Task: estimate the r2SCAN+rVV10 result for the reaction H2O(g) → OH* + H* (dissociative adsorption; OH goes to the Ga rest atom and H to the Ga adatom) at an adatom and the nearest rest atom (bare Ga and bare Ga) on bare GaN(0001)-2×2 surface with Ga adatoms (in-plane supercell area 1.05 nm²).
Answer: transition-state interatomic distance of the O–Ga bond made in the reaction 1.90 Å, transition-state interatomic distance of the H–Ga bond made in the reaction 1.98 Å, TS bond length of the O–H bond that is cleaved 1.44 Å and minimum possible magnitude of the imaginary frequency at the saddle point 1188 cm^-1